At the r²SCAN+rVV10 level, the band of the Si-O stretch of OH bonded to Si (mixed with the bend of OH bonded to Si; the lower in wavenumber of 2 such; one mode per cell) at the reacting site after the step O-H* + Si(nPr)Cl3 → O-Si(nPr)Cl2* + HCl on amorphous SiO2 slab bearing 4.1 OH per square nanometer of surface (slab model with a cell area of 1.5 nm²) (remark: such values missed their lab check in r2SCAN+rVV10; one small patch, and a learned potential made the glass; the product may have lower forms) shows a harmonic frequency of 905 1/cm.